Computed values

Crystal & Space group & Functional & Shear modulus [GPa] & Young's modulus of elasticity [GPa] \\
\hline
Sn7Te8 & P4/mmm & r2SCAN+rVV10 & 19 & 50 \\
Pa2GeSe & I41/amd & r2SCAN+rVV10 & 59 & 152 \\
Cu24Al7Sb & Amm2 & r2SCAN & 43 & 117 \\
SrB2O3F2 & P2_1 & r2SCAN & 63 & 156 \\
RbNb4O10 & P-1 & r2SCAN & 22 & 55 \\
CuAlP4 & P4_1 & r2SCAN+rVV10 & 51 & 128 \\
Cs2Ag3Cu3Ge8Si6S24 & R3 & r2SCAN+rVV10 & 14 & 37 \\
Ag5F & P-3m1 & r2SCAN & 26 & 73 \\
CsLuY2Zr2N6 & P-3m1 & PBEsol & 87 & 219 \\
CsAuSn15Te15 & P1 & r2SCAN & 14 & 35 \\
NbAs & Pmmn & r2SCAN & 96 & 243 \\
Cs2InBTe5 & P1 & r2SCAN+rVV10 & 7 & 17 \\